First-principles data

Calculations on the gas-phase oxidative-addition pathway from Ru(CO)₄ + SiH₂Cl₂ to Ru(SiH₂Cl)Cl(CO)₄ with ωB97X-D3(BJ) yield an entropy change of the reaction at 298 K and 1 bar of -177.5 J/(mol K) and a zero-point energy difference (products minus reactants) of 5.9 kJ mol⁻¹.
With RPBE, we obtain for Ru substituting for Al at the RuAl(110)/Ta-terminated WC-type TaN(0001) coincidence interface (one antisite atom per 1.51 nm², matched at 6:10 surface cells, rotated by 24.7°, TaN strained by 1.6% and -0.5%) (remark: the same calculation in r2SCAN missed its lab check; an idealized interface, with no sites tried inside the TaN; the conductor would break within itself first) a Rice–Wang ΔW per antisite atom segregated to the RuAl fracture surface (negative if embrittling) of 0.79 eV.
With CCSD(T)//PBE0-D3(BJ), we obtain for the gas-phase reaction ZnMe(NiPr2) → ZnHMe + iPrN=CMe2 (remark: not checked against measurements) a one-step activation enthalpy at 298 K of 160.7 kJ mol⁻¹.
Calculations on a full inhibitor layer of C6H6 (bound by C6H6 → C6H5* + ½ H2) on bare tungsten(110) (1.48 nm² cell, 2.7 molecules per nm²) with RPBE//r2SCAN+rVV10 (remark: r2SCAN+rVV10 missed its lab check on layers' densities and losses) yield an average ΔE of reaction per molecule of 0.14 eV and a re-adsorption reaction energy of the least strongly bound molecule of 0.69 eV.
Calculations on gaseous NMe3 (name: trimethylamine) with ωB97X-D3(BJ) yield a zero-point energy of 3.295 eV.
Calculations on CoSi (P213) with r²SCAN (remark: not checked against measurements) yield a bulk ballistic G/A along [11̄0] (T = 300 K) of 0.0659 ×10¹⁵ S/m².
Calculations on a surface O atom (bonded to H and Al, and to Hf of the adsorbate; donating an H bond to O; level with the adsorbate-free surface's top heavy atom) beside the adsorbed product of the step O-H* + HfCl4 → O-HfCl3* + HCl on AlN(10-10), with one OH on each top Al and one H on each top N (coverage 1.08 per nm²) with r2SCAN+rVV10 (remark: the surface is metastable, as it has a lower form; the product may have lower forms) yield an oxygen–hydrogen bond length of 0.98 angstrom, an oxygen–aluminum bond length of 1.77 angstrom, a bond length between surface O and adsorbate Hf of 2.26 angstrom and a length of the hydrogen bond donated to oxygen, measured between H and the acceptor of 1.98 angstrom.
Calculations on perovskite SrHfO3 with 1 Ca for Hf and 1 O vacancy in 8 formula units (lowest arrangement found, stress-free, space group P1, pseudocubic axes a ≤ b ≤ c) with LDA (remark: the same calculation in PBEsol on the r2SCAN+rVV10 structure missed its lab check) yield an aa component of the electronic dielectric tensor of 4.35, a bb component of the electronic dielectric tensor of 4.29 and a clamped-ion dielectric constant in the c direction of 4.32.
With LAK on r2SCAN geometries, we obtain for an O atom (bonded to 3 In and 1 Ga; 3.44 Å from the defect) at an O vacancy (charge +2; the missing O was bonded to 3 In; nearest metals In at 2.3 Å, In at 2.4 Å, In at 3.0 Å, Ga at 3.5 Å and In at 3.6 Å) in low-density amorphous InGaZnO₄ (5.53 g/cm³) (remark: such values missed their lab check; a learned potential made the glass; includes a lasting rearrangement of the glass) a nuclear quadrupole coupling constant C_Q of ¹⁷O of -2.88 MHz.
Calculations on tricarbonyl(trimethylenemethane)ruthenium adsorbed on native-oxide model for ruthenium consisting of a disordered RuO₂ layer on Ru(0001) with 3.8 OH per square nanometre (1.57 nm² cell) with r2SCAN+rVV10 (remark: includes a change of the surface's moments; one patch of a glass that a learned potential made; the adsorbed molecule has a nearly broken bond) yield a dipole moment change per cell upon adsorption (positive end outward = positive) of 0.10 e Å, a work function change upon adsorption of -0.12 eV, a ZPE correction to the adsorption energy of 0.04 eV and an entropy change on adsorption (harmonic approximation, 250 °C, 1 bar) of -223 J/(mol K).
With LC-ωPBE-D3(BJ)/SMD//B3LYP-D4, we obtain for the aqueous cleavage of the Si-O bond of Si(OH)-O at a corner of the cage Si4O6, whose other corners bear H (a cluster model of SiO2) by water (3 further explicit waters, in pure water, associative path) (remark: this method missed its lab check; in ωB97M-V/SMD it lies below a neighboring minimum, so is no barrier from that side) a Gibbs free energy change from the isolated reactants to the second transition state (hydrogen transfer) at 25 °C of 37.6 kJ mol⁻¹.
Calculations on Mg-doped wurtzite ZnO with Mg on 25% of cation sites, confined to alternate (0001) planes (stress-free, Zn36Mg12O48 cell) with GGA-PBEsol (remark: the same calculation in r2SCAN+rVV10 missed its lab check) yield an ion-clamped dielectric constant perpendicular to c of 4.36 and an electronic dielectric constant along [0001] of 4.39.